First-principles data

HSE06 run on hexagonal YAlCO(112̄0) (P6₃mc, no. 186), slab thickness = 5.1 Å finished: calculated band gap = 1.37 eV